Computed values

HSE predicts that the Al_Hf–S_O complex in m-hafnium oxide (charge 0, spin 1/2, on the O site with 3 Hf at a mean 2.08 Å, about C1 symmetry, nucleus: O with 1 Al at 2.09 Å, 2 Hf at 2.10 to 2.11 Å and 1 S at 2.28 Å, 2.28 Å from the atom with the most spin) (remark: this charge is never the stable one) has a p-orbital spin population in the atom's PAW sphere of 0.296 electrons.
HSE predicts that the Ga_Al–Zn_Al complex in aluminum nitride (charge +1, spin 1, about Cs symmetry, nucleus: N with 2 Al at 1.90 Å, 1 Ga at 1.98 Å and 1 Zn at 2.11 Å, 3.25 Å from the atom with the most spin) has a p-orbital spin population in the atom's PAW sphere of 0.379 electrons.